First-principles data

## Sc2Ge2O7 (Fd-3m), (100) surface
band alignment in G0W0 (on r²SCAN's bands) results
remark: a learned potential puts a cut that couldn't be used 0.37 J/m² lower
IP (G0W0): 9.04 eV
electron affinity χ of the lowest-energy surface from G_0W_0: 2.58 eV

## FeGe2 (I4/mcm)
r2SCAN results
crystal elongation from the Wulff construction: 1
flatness of the Wulff construction: 1.16
area-weighted mean surface energy from the Wulff construction: 1.08 J m-2
E_form (5 nm NP): 0.223 eV/atom